First-principles data

Mn2Co4GeSb (P4/mmm); PET-OMat-S (machine-learned potential); energy of formation: -0.17 eV per atom
CoCu3Al (I4mm); SCAN+rVV10 (remark: doubtful: it includes the strain energy of another functional's geometry); energy of formation: -0.08 eV per atom
LaPd6Sb (P4/mmm); OFR2; energy of formation: -0.55 eV per atom
PdHBr6 (C2/m); PET-MAD-S 1.6 (machine-learned potential) (remark: doubtful: it includes the strain energy of another functional's geometry); energy of formation: -0.27 eV per atom
MgBH5 (C2/c); PBEsol; energy of formation: -0.15 eV per atom
In2B3N3P2 (R3m); rev-vdW-DF2; energy of formation: 0.06 eV per atom
Hf2Cu2GeSiSb2 (P-4m2); PBEsol; energy of formation: -0.36 eV per atom
NbSn2PtTe8 (P3m1); vdW-DF2 (remark: doubtful: it includes the strain energy of another functional's geometry); energy of formation: -0.05 eV per atom